tetragonal Ni2AuCu (P4/mmm, tetragonal) by r2SCAN → average DOS within approximately ±0.2 eV of the Fermi level 0.849 states/eV per atom, mean Fermi velocity ⟨v_F⟩ 3.568 10⁵ m/s, spin polarisation near the Fermi level -64.33 %, maximum site-projected spin moment 0.598 μB